DFT (PBEsol) run on Zn impurity at the (10-11) symmetric tilt boundary with [1-210] tilt axis in hexagonal close-packed Ru, one solute atom per 0.66 nm² (remark: the same calculation in r2SCAN missed its lab check) finished: segregation energy from a substitutional site in bulk Ru (negative if bound) (most stable site) = -0.56 eV